Within HSE06+D3, a two-dimensional crystal of WMoSSe$_{3}$ (Pmc2$_{1}$, No. 26) (1 ML) (remark: doubtful) is found to have an electron affinity (EA) of 3.73 eV.
Within BEEF-vdW, a neutral silicon vacancy defect (VSi) in Sc$_{3}$Cu$_{4}$Si$_{2}$ (P$\bar{6}$2m, No. 189) (27 atoms/cell) is found to have a DOS within ~0.4 eV of E$_{F}$ of 0.572 states/eV per atom.
TiNb$_{4}$ (001) (C2/m, No. 12) (slab thickness = 8.3 Å) was studied in HSE06, where its computed E$_{g}$ equals 0.00 eV.
Ag2HgGeTeS3 (P1) was studied in r2SCAN, where its volumetric mass density equals 5.920 g/cm³, its nearest-neighbor distance averaged over all atoms equals 2.400 angstrom, its length of lattice vector a equals 5.872 angstrom, its lattice parameter b equals 6.046 angstrom, its length of lattice vector c equals 6.950 angstrom and its average distance from Te to its 4 nearest neighbors equals 2.748 angstrom.
CoNiAs (P$\bar{6}$2m, No. 189) was studied in PBEsol, where its DOS within ~0.4 eV of E$_{F}$ equals 0.859 states/eV per atom.
Within r2SCAN+SOC, Nb4ZnAlC2 (P-6m2) is found to have a DOS within ~0.4 eV of E$_{F}$ of 0.426 states/eV per atom.
Within r2SCAN+D4, a two-dimensional crystal of Sr$_{2}$ZnO$_{2}$I$_{2}$ (I4/mmm, No. 139) (1 ML) is found to have an ionisation energy of 5.44 eV.
Within HSE06, Sr$_{2}$Ca$_{4}$SeTe$_{5}$ (C2/m, No. 12) is found to have a volumetric mass density of 4.408 g/cm³, a nearest-neighbor distance averaged over all atoms of 3.141 angstrom, a length of lattice vector a of 7.860 angstrom, a lattice parameter b of 13.62 angstrom, a length of lattice vector c of 7.855 angstrom and a conventional unit cell angle β of 109.5 °.
Within HSE06, TiTa$_{5}$Ge$_{3}$ (R3, No. 146) is found to have an enthalpy of formation of -0.01 eV/atom.
Within r2SCAN, neutral platinum on the tellurium site (PtTe) in PtSeTe (P2$_{1}$/m, No. 11) (24-atom supercell, referenced to the pure elements) (remark: doubtful: it includes the strain energy of another functional's geometry) is found to have a ΔE$_{f}$ of 0.61 eV.
The (001) surface of Hg3ZrSe2Br6 (P21/c) (13.5 Å film) was studied in HSE06, where its computed E$_{g}$^dir equals 2.535 eV.
Indium-site gallium (Ga$_{In}$) (site 2 of 2) in indium vanadate-I (substituted fraction x = 1/4) was studied in r2SCAN+D3(BJ), where its substitutional energy equals -0.02 eV.
Sc$_{4}$Au$_{3}$Ge (10$\bar{1}$0) (R$\bar{3}$m, No. 166) (slab thickness = 6.8 Å) was studied in HSE06, where its DOS within ~0.2 eV of E$_{F}$ equals 0.486 states/eV per atom.
The (001) surface of PdTeI (P42/mmc) (8.4 Å film) was studied in r2SCAN+SOC (remark: doubtful: it includes the strain energy of another functional's geometry), where its specific surface energy equals 0.19 J/m^2.
MnFe$_{2}$Ni$_{3}$ (100) (P4/nmm, No. 129) (slab thickness = 3.5 Å) was studied in PBEsol, where its specific surface energy equals 2.56 J/m^2.
Within r2SCAN, neutral titanium on the cobalt site (TiCo) (6-fold site) in inverse spinel cobalt orthotitanate (Imma, No. 74) (28 atoms/cell) (remark: not the ground state) is found to have a net spin magnetic moment per cell of 19 μB and a largest local spin magnetic moment μ$_{spin}$ of 2.600 μB.